Calculated properties

| crystal | case | functional | remark | energy difference between the polarities (polarized up minus down) [J/m²] |
|---|---|---|---|---|
| (0001)-oriented wurtzite Al<sub>0.67</sub>Sc<sub>0.33</sub>N between shorted (110)-oriented molybdenum electrodes | 8 cation planes thick, ordered alloy with zigzag chains of the rarer cation, bcc Mo strained to fit the film, abrupt single-domain model, with Al in place of the metal of the electrode's first plane at its top interface | PBEsol with a finer k-mesh on r2SCAN+rVV10 geometries | not checked against measurements; an electrode reconstructed | -0.06 |
| shorted capacitor of wurtzite Al0.67Sc0.33N (0001) on Pt(111) and under Hf-ended HfN(111) | 8 cation planes thick, ordered alloy with zigzag chains of the rarer cation, fcc Pt and rock-salt HfN strained to fit the film, abrupt single-domain model | PBEsol with a finer k-mesh on r2SCAN+rVV10 geometries | not checked against measurements | 2.09 |